Calculated properties

GW (G0W0@r2SCAN) run on Sc2GaAlN4 (P2/m) finished: computed energy band gap = 2.35 eV
PBE0 run on ZnAl2SnO6 (P-3m1), (0001) biaxial strain, ε = +2.4% finished: computed energy band gap = 1.07 eV
HISS+SOC run on CsIBr6 (R-3m), fixed CsICl6 cell finished: computed energy band gap = 1.30 eV
GW (G0W0@r2SCAN) run on SrMgO2 (P4/nmm), fixed BaMgO2 cell finished: computed energy band gap = 4.71 eV